First-principles data

We ran HSE06 on an interstitial carbon atom paired with substitutional aluminum in c-Si (charge 0, spin 1/2, about C2v symmetry, nucleus: Si with 1 C at 1.82 Å and 3 Si at 2.33 to 2.46 Å, 1.82 Å from the atom with the most spin, mean of 2 alike) (remark: the isotropic part lacks core polarization) and found that its smallest-magnitude principal value of the ²⁹Si hyperfine tensor is 31.5 MHz, its ²⁹Si A-tensor principal component of second-largest magnitude is 32.6 MHz and its ²⁹Si A-tensor eigenvalue of greatest magnitude is 33.5 MHz.